formula  case  theory  shortest bond from adsorbate Al to surface Al [Å]  shortest bond from adsorbate Al to surface Ru [Å]  shortest bond from adsorbate H to surface Al [Å]  Al-N bond length within the adsorbate [Å]  C-N bond length within the adsorbate [Å]  longest Al-H bond length within the adsorbate [Å]
AlH3(N(CH3)3) adsorbed on Al-terminated RuAl(100) precovered with 3.1 (Cp) per nm²  1.61 nm² surface supercell  rev-vdW-DF2  2.73  2.96  1.75  2.15  1.49  1.80